DFT results

With LAK on r2SCAN geometries, we obtain for an O atom (bonded to 2 In and 2 Zn; 2.99 Å from the defect) at interstitial H (charge -1; as a hydroxyl; nearest metals Zn at 2.0 Å, In at 2.4 Å, In at 2.7 Å, In at 2.7 Å and In at 3.0 Å) in indium zinc oxide (amorphous, 1 In per 1 Zn) (remark: such values missed their lab check; a learned potential made the glass; metals trap two of the electrons, and in HSE06 such forms are almost never as stable as charge +1) an oxygen-17 quadrupolar coupling C_Q of -1.90 MHz.